At the r²SCAN+rVV10 level, the reaction C6H6N* + H2O → aniline + OH* at a full inhibitor layer of aniline (bound by aniline → C6H6N* + ½ H2; 2.7 per nm²) on clean W(110) (in-plane cell area 1.48 nm²) shows a transition-state Bader charge of the reacting N atom of -1.25 e, a transition-state Bader charge of the reacting O atom of -1.27 e and a transition-state Bader charge of the reacting H atom of 0.60 e.
According to r²SCAN+rVV10, the reaction [C6H5N]H* + InCp → [C6H5N]In* + CpH (InCp = (cyclopentadienyl)indium) at a full inhibitor layer of aniline (bound by aniline + OH* → C6H6N* + H2O; 4.5 per nm²), less one molecule per cell, on amorphous Al2O3 with 7.2 OH per nm² (1.11 nm² cell) (remark: one patch of a glass that a learned potential made; the slab has a lower form) has a transition-state Bader charge of the reacting N atom of -1.60 e, a transition-state Bader charge of the reacting H atom of 0.31 e, a transition-state Bader charge of the reacting In atom of 0.69 e and a transition-state Bader charge of the reacting C atom of -0.16 e.
At the r²SCAN+rVV10 level, the reaction Mo(MeCp)(CO)2(NO) → O* + C8H7MoNO2* (Mo(MeCp)(CO)2(NO) = dicarbonyl(methylcyclopentadienyl)(nitrosyl)molybdenum) at a full inhibitor layer of aniline (bound by aniline → C6H6N* + ½ H2; 4.5 per nm²), less one molecule per cell, on bare TiN(100) (1.78 nm² cell) shows a transition-state Bader charge of the reacting N atom of -0.84 e and a transition-state Bader charge of the reacting O atom of -0.90 e.
According to r²SCAN+rVV10, the reaction C6H6N* + H2O → aniline + OH* at a full inhibitor layer of aniline (bound by aniline + OH* → C6H6N* + H2O; 4.2 per nm²) on amorphous HfO2 with 6.7 OH per nm² (1.19 nm² cell) (remark: one patch of a glass that a learned potential made) has a transition-state Bader charge of the reacting N atom of -1.25 e, a transition-state Bader charge of the reacting O atom of -1.26 e and a transition-state Bader charge of the reacting H atom of 0.49 e.
At the r²SCAN+rVV10 level, the reaction [C6H5N]H* + MoO2Cl2 → [C6H5N]MoOCl2(OH)* at a full inhibitor layer of aniline (bound by aniline → C6H6N* + ½ H2; 3.3 per nm²) on clean Ru(10-10) (in-plane cell area 0.92 nm²) (remark: an unconfirmed saddle; its electronic state is in doubt; r2SCAN+rVV10's magnetism here may be an artefact) shows a transition-state Bader charge of the reacting N atom of -1.32 e, a transition-state Bader charge of the reacting H atom of 0.52 e, a transition-state Bader charge of the reacting Mo atom of 2.25 e and a transition-state Bader charge of the reacting O atom of -1.14 e.
According to r²SCAN+rVV10, the reaction N-H* + Hf(OtBu)4 → N-Hf(OtBu)3* + tBuOH (Hf(OtBu)4 = tetrakis(tert-butoxo)hafnium) on amorphous Si₂N₂O substrate exposing 1.7 NH₂, 3.4 OH and 3.4 NH sites per square nanometer (in-plane cell area 1.18 nm²) (remark: crowded by its periodic images; one patch of a glass that a learned potential made; the slab has a lower form) has a transition-state Bader charge of the reacting N atom of -1.77 e, a transition-state Bader charge of the reacting H atom of 0.57 e, a transition-state Bader charge of the reacting Hf atom of 2.66 e and a transition-state Bader charge of the reacting O atom of -1.23 e.
According to r²SCAN+rVV10, the reaction [C9H21NO3Si]H* + Ru(EtCp)2 → [C9H21NO3Si]Ru(EtCp)* + EtCpH (Ru(EtCp)2 = bis(ethylcyclopentadienyl)ruthenium) at a full inhibitor layer of (3-aminopropyl)triethoxysilane (bound by APTES → SiC9H22NO3* + H*; 1.7 per nm²), less one molecule per cell, on a-Si₃N₄ slab terminated by NH₂ (4.3 nm⁻²) and NH (4.3 nm⁻²) (in-plane cell area 1.16 nm²) (remark: one patch of a glass that a learned potential made; the slab has a lower form) has a transition-state Bader charge of the reacting N atom of -1.51 e, a transition-state Bader charge of the reacting H atom of 0.28 e, a transition-state Bader charge of the reacting Ru atom of 0.79 e and a transition-state Bader charge of the reacting C atom of -0.13 e.